First-principles data

1. Ni4Pd [C2/m], (100) facet, slab thickness = 10.8 Å: r2SCAN workfunction 4.6 eV
2. ordered In0.25Ga0.75Te0.5Se0.5 [P3m1], Hg atom occupying a Ga lattice site (HgGa) (next to 1 Ga and 3 Se), site fraction 1/12: PET-OMat-S+D3(BJ) (machine-learned potential) substitutional energy 0.8 eV
3. AsCd2Cl [P3m1], (11-20) facet, slab thickness = 4.4 Å: PBE+D3 (remark: doubtful: it includes the strain energy of another functional's geometry) surface energy γ 0.3 J m⁻²
4. YF3 [P-3m1], (10-10) surface, 6.8 Å film: PBE IP 8.7 eV